{"compound": "CoGaPdSr", "space_group": "#11", "system": "m/n superlattice, m = 2, n = 2", "method": "r²SCAN", "mean distance from Pd to its 6 nearest neighbours [Å]": 2.633, "mean distance from Co to its 6 nearest neighbours [Å]": 2.473}